First-principles data

MgHf3O4 (Pm-3m) (on the lattice of MgHf3N4) was studied in HSE06, where its mean density of states in a window of roughly ±0.2 eV centred on E_F equals 0.462 states/eV per atom.
Within PBEsol, Rh₅Mg (P6̄2m) (under biaxial strain of +2% in the (0001) plane) is found to have a mean density of states in a window of roughly ±0.2 eV centred on E_F of 1.241 states/eV per atom, an E_strained − E_unstrained of 13.08 meV/atom and an average of the two in-plane principal stresses (tension taken as positive) of 7.276 GPa.
Within PBEsol, B2 titanium aluminide (Pm3̄m) is found to have a mean density of states in a window of roughly ±0.2 eV centred on E_F of 1.166 states/eV per atom, an average band velocity magnitude at E_F of 2.712 10⁵ m/s and a relative energy E_rel (reference: P4/mmm structure) of 141.5 meV/atom.
InY₂Mg (Fm3̄m) (lattice fixed to that of MgSc₂In) was studied in PBEsol, where its mean density of states in a window of roughly ±0.2 eV centred on E_F equals 0.645 states/eV per atom and its average band velocity magnitude at E_F equals 2.615 10⁵ m/s.
Within BLYP, GaTi₄C₂P (P6̄m2) is found to have a mean density of states in a window of roughly ±0.2 eV centred on E_F of 0.544 states/eV per atom.
Within vdW-DF-cx, SrMg6Al2 (P4/mmm) is found to have a mean density of states in a window of roughly ±0.2 eV centred on E_F of 0.388 states/eV per atom.
LaScGa2 (Fm-3m) was studied in r2SCAN, where its mean density of states in a window of roughly ±0.2 eV centred on E_F equals 0.467 states/eV per atom, its average band velocity magnitude at E_F equals 5.110 10⁵ m/s, its Drude plasma energy ħω_p averaged over directions equals 4.205 eV and its bulk resistivity × MFP, directional mean equals 18.01 10⁻¹⁶ Ω m².
Ni3Ge (I4/mmm) was studied in SG4, where its mean density of states in a window of roughly ±0.2 eV centred on E_F equals 0.670 states/eV per atom, its average band velocity magnitude at E_F equals 3.616 10⁵ m/s, its Drude plasma energy ħω_p averaged over directions equals 5.200 eV, its intraband plasma energy for polarisation parallel to the basal plane equals 4.438 eV, its intraband plasma energy for polarisation parallel to the c axis equals 6.460 eV and its bulk resistivity × MFP, directional mean equals 8.552 10⁻¹⁶ Ω m².
Within HSE06, Ir₄Cu₃Ge₂ (P3̄m1) (lattice fixed to that of Cu₃Co₄Ge₂) is found to have a mean density of states in a window of roughly ±0.2 eV centred on E_F of 0.383 states/eV per atom.
Within r2SCAN, α-AuTi is found to have a mean density of states in a window of roughly ±0.2 eV centred on E_F of 0.497 states/eV per atom, an average band velocity magnitude at E_F of 4.335 10⁵ m/s, a polycrystalline shear modulus in the Voigt-Reuss-Hill approximation of 67.54 GPa, an isotropic Young's modulus in the Voigt–Reuss–Hill (VRH) scheme of 177.0 GPa, a Poisson's ratio (Hill) of 0.310 and a polycrystalline longitudinal sound velocity of 4.514 km/s.
full-Heusler Co₂MnGe was studied in HSE06, where its mean density of states in a window of roughly ±0.2 eV centred on E_F equals 0.480 states/eV per atom, its near-E_F spin polarization equals -30.94 % and its max. atomic spin moment m_s equals 3.660 Bohr magnetons. Measurements on it find an ordered moment of 3.6 μB (L21, for Mn).
Within r²SCAN+D3(BJ), CaTlN (P4/nmm) is found to have a mean density of states in a window of roughly ±0.2 eV centred on E_F of 0.137 states/eV per atom.
VWTa₂C₄ (Amm2) was studied in r2SCAN, where its mean density of states in a window of roughly ±0.2 eV centred on E_F equals 0.653 states/eV per atom.
Within WC, MoCo₂VTa₂ (C2/m) is found to have a mean density of states in a window of roughly ±0.2 eV centred on E_F of 1.306 states/eV per atom.
Ru₂MoTi₃ (Cmmm) was studied in MS0, where its mean density of states in a window of roughly ±0.2 eV centred on E_F equals 0.744 states/eV per atom.
CoIrRuNb (Pmmm) was studied in r2SCAN, where its mean density of states in a window of roughly ±0.2 eV centred on E_F equals 0.777 states/eV per atom and its average band velocity magnitude at E_F equals 4.268 10⁵ m/s.
Within r²SCAN+rVV10, Sn₂SSeTe₂ (Pm) is found to have a mean density of states in a window of roughly ±0.2 eV centred on E_F of 0.201 states/eV per atom.
CaZnAl4 (F-43m) was studied in AM05, where its mean density of states in a window of roughly ±0.2 eV centred on E_F equals 0.470 states/eV per atom.
hcp lutetium (under biaxial strain of +3% in the (112̄0) plane, other dimensions fixed) was studied in MS2, where its mean density of states in a window of roughly ±0.2 eV centred on E_F equals 1.762 states/eV per atom, its average band velocity magnitude at E_F equals 2.817 10⁵ m/s, its E_strained − E_unstrained equals 21.72 meV/atom and its average of the two in-plane principal stresses (tension taken as positive) equals 4.483 GPa.
Within PBEsol, Ga₂At₃ (I4₁/amd) (under biaxial strain of -0.75% in the (110) plane) (remark: doubtful) is found to have a mean density of states in a window of roughly ±0.2 eV centred on E_F of 0.142 states/eV per atom.
Within rVV10, In₂H₂IBr₃ (P3m1) (lattice fixed to that of Sc₂H₂IBr₃) is found to have a mean density of states in a window of roughly ±0.2 eV centred on E_F of 0.264 states/eV per atom.
GaCaN (P4₂/mmc) was studied in r2SCAN, where its mean density of states in a window of roughly ±0.2 eV centred on E_F equals 0.317 states/eV per atom.
Within BLYP, zirconium monosulfide (P6̄2m) is found to have a mean density of states in a window of roughly ±0.2 eV centred on E_F of 0.369 states/eV per atom.
dizirconium silicide (I4/mcm) was studied in LDA, where its mean density of states in a window of roughly ±0.2 eV centred on E_F equals 0.547 states/eV per atom.